Ni2B (I4/mcm); r2SCAN; average DOS within approximately ±0.4 eV of the Fermi level: 0.617 states/eV per atom
CoMoP2 (P6_3/mmc); r2SCAN (remark: doubtful); average DOS within approximately ±0.2 eV of the Fermi level: 0.453 states/eV per atom
(110) BiGaZn surface (F-43m), 4.6 Å film; PBEsol; surface energy γ: 0.5 J/m^2
MgS2Se4Zn5 (Cm), neutral v_Zn (site 1 of 5), 24-atom cell; PBEsol (remark: doubtful); total magnetization of the cell: 0.267 μB; largest local magnetic moment (spin contribution): 0.076 μB